Simulation summary

NbTaAlYO₈ [P2]
functional: PBEsol
remark: doubtful: it includes the strain energy of another functional's geometry
ΔE_mix vs. P2 Y₂TaNbO₈ and P2 Al₂TaNbO₈: 72.38 meV/atom